r2SCAN predicts that CuCrSe2 in R3m (at 300 K) has an a-axis phonon thermal conductivity κ_ph of 3.1 W m-1 K-1, a lattice thermal conductivity along [010] of 3.1 W m-1 K-1 and a c-axis phonon thermal conductivity k_ph of 2.4 W m-1 K-1.
r2SCAN gives GaAlP2 in I-42d (at 600 K) an a-axis phonon thermal conductivity κ_ph of 20 W m-1 K-1, a lattice thermal conductivity along [010] of 20 W m-1 K-1 and a c-axis phonon thermal conductivity k_ph of 20 W m-1 K-1.
r2SCAN gives thulium pentaphosphide in P2_1/m, monoclinic (T = 600 K) a lattice contribution to the thermal conductivity of 3.7 W m-1 K-1, a phonon thermal conductivity of the isotopically pure crystal of 3.7 W m-1 K-1, a lattice thermal conductivity κ_L for 100 nm grains of 2.4 W m-1 K-1, a lattice component of thermal diffusivity of 1.8 mm²/s, an isochoric volumetric heat capacity of 1.99 MJ/(m³ K) and a heat-capacity-weighted phonon–phonon linewidth in per cent of frequency of 2.2.
r2SCAN predicts that La6FeGe2S14 in P3 (at 300 K) has an a-axis phonon thermal conductivity κ_ph of 0.63 W m-1 K-1, a lattice thermal conductivity along [010] of 0.63 W m-1 K-1 and a c-axis phonon thermal conductivity k_ph of 0.91 W m-1 K-1.